## zinc-blende ZnSe (F-43m), In on Zn's site next to N on Se's site, charge 0, C3v symmetry
r2SCAN results
average N–Zn bond length (3 bonds of the defect N, 64-site supercell, single k-point): 1.997 Å
total magnetic moment (spin contribution): 0 μ_B

## 3-atom ruthenium cluster on the (111) surface of silicon, each top Si atom capped by one H, lowest-energy isomer located, incl. any surface reaction
PBEsol results
remark: the same calculation in r2SCAN+rVV10 missed its lab check; an atom lies within the surface; the lowest form lies wholly beneath the top layer; it reacts with the surface, and a lower structure may well be missing
energy gain per atom on clustering of isolated adatoms (positive if clustering is favorable): 0.68 eV
energy per atom above the bulk-metal reference: 0.81 eV

## H diffusion along the Σ3 (112)[1-10] symmetric tilt grain boundary in fcc Cu
PBEsol results
remark: the same calculation in r2SCAN missed its lab check
E_a along [1-10], with any defect formation energy included: 0.18 eV
E_a along [11-1], with any defect formation energy included: 0.49 eV
activation energy difference relative to bulk diffusion, along the easiest direction: -0.22 eV
difference between grain-boundary and bulk activation energies plus segregation energy (lowest-barrier direction): -0.29 eV

## interstitial O near the a-ZrO2/a-Al2O3 interface, on the amorphous ZrO2 side of interface 1 at 4.3 Å, 1 O + 2 Zr neighbours in the +2 state and 3 Zr in the -2 state
HSE06 results
remark: one site in one model; its depth differs with its charge
spin-only total magnetic moment of the supercell, charge state +1: 1 μ_B
d(O–O), shortest bond of the O atom, q = +1: 1.282 Å
atomic charge of O in the intrinsic atomic orbital basis, charge state +1: -0.19 e
largest atomic Hirshfeld spin population, on O, charge state +1: 0.47 μ_B